Simulation summary

Compound  Space group  Functional  VBM depth below vacuum [eV]
orthorhombic Ba4P2O(010)  Cmce  r²SCAN+rVV10  2.9
orthorhombic Zn3MgO4(010)  Pmn21  r²SCAN  6.2